Computed values

- ZrRuCoAl in F-43m: HSE06 (remark: doubtful: the cell isn't fully relaxed) theoretical lowest direct band-gap energy E_dir 0.622 eV